Task: estimate the a collision-limit estimate on PBE0-D3(BJ) result for the gas-phase reaction Fe(PF3)5 → Fe(PF3)4 + PF3 (remark: not checked against measurements).
Answer: log₁₀ of the upper-bound high-pressure-limit rate coefficient in s⁻¹ at 200 °C 3.8, log₁₀ of the upper-bound high-pressure-limit rate coefficient in s⁻¹ at 300 °C 6.8 and log₁₀ of the upper-bound high-pressure-limit rate coefficient in s⁻¹ at 400 °C 8.9

Task: estimate the a collision-limit estimate on ωB97M(2)//PBE0-D3(BJ) result for the gas-phase reaction SbBr → Sb + Br (remark: not checked against measurements).
Answer: log₁₀ of the upper-bound high-pressure-limit rate coefficient in s⁻¹ at 200 °C -13.3, log₁₀ of the upper-bound high-pressure-limit rate coefficient in s⁻¹ at 300 °C -8.4 and log₁₀ of the upper-bound high-pressure-limit rate coefficient in s⁻¹ at 400 °C -5.1

Task: estimate the a collision-limit estimate on CCSD(T)//PBE0-D3(BJ) result for the gas-phase reaction MoCl4(NH2) → MoCl4 + NH2 (remark: not checked against measurements).
Answer: log₁₀ of the upper-bound high-pressure-limit rate coefficient in s⁻¹ at 200 °C -5.7, log₁₀ of the upper-bound high-pressure-limit rate coefficient in s⁻¹ at 300 °C -1.6 and log₁₀ of the upper-bound high-pressure-limit rate coefficient in s⁻¹ at 400 °C 1.3

Task: estimate the a collision-limit estimate on r²SCAN-D4//PBE0-D3(BJ) result for the gas-phase reaction Hf(OEt)4 → Hf(OEt)3 + OEt (remark: not checked against measurements).
Answer: log₁₀ of the upper-bound high-pressure-limit rate coefficient in s⁻¹ at 200 °C -30.9, log₁₀ of the upper-bound high-pressure-limit rate coefficient in s⁻¹ at 300 °C -22.0 and log₁₀ of the upper-bound high-pressure-limit rate coefficient in s⁻¹ at 400 °C -15.7

Task: estimate the a collision-limit estimate on r²SCAN-D4//PBE0-D3(BJ) result for the gas-phase reaction SnCl2(OMe2) → SnCl2 + Me2O (remark: not checked against measurements).
Answer: log₁₀ of the upper-bound high-pressure-limit rate coefficient in s⁻¹ at 200 °C 9.8, log₁₀ of the upper-bound high-pressure-limit rate coefficient in s⁻¹ at 300 °C 11.1 and log₁₀ of the upper-bound high-pressure-limit rate coefficient in s⁻¹ at 400 °C 12.1

Q: What does a collision-limit estimate on PBE0-D3(BJ) give for the gas-phase reaction GaF3(C2H4) → GaF3 + C2H4 (remark: not checked against measurements)?
A: The log₁₀ of the upper-bound high-pressure-limit rate coefficient in s⁻¹ at 200 °C is 9.0, the log₁₀ of the upper-bound high-pressure-limit rate coefficient in s⁻¹ at 300 °C is 10.3 and the log₁₀ of the upper-bound high-pressure-limit rate coefficient in s⁻¹ at 400 °C is 11.2.

Q: What does a collision-limit estimate on ωB97M(2)//PBE0-D3(BJ) give for the gas-phase reaction ZnHBr → ZnH + Br (remark: not checked against measurements)?
A: The log₁₀ of the upper-bound high-pressure-limit rate coefficient in s⁻¹ at 200 °C is -28.2, the log₁₀ of the upper-bound high-pressure-limit rate coefficient in s⁻¹ at 300 °C is -20.5 and the log₁₀ of the upper-bound high-pressure-limit rate coefficient in s⁻¹ at 400 °C is -15.1.

Q: What does a collision-limit estimate on ωB97M-V//PBE0-D3(BJ) give for the gas-phase reaction SnHMe3 → SnHMe2 + Me (remark: not checked against measurements)?
A: The log₁₀ of the upper-bound high-pressure-limit rate coefficient in s⁻¹ at 200 °C is -13.7, the log₁₀ of the upper-bound high-pressure-limit rate coefficient in s⁻¹ at 300 °C is -8.0 and the log₁₀ of the upper-bound high-pressure-limit rate coefficient in s⁻¹ at 400 °C is -4.1.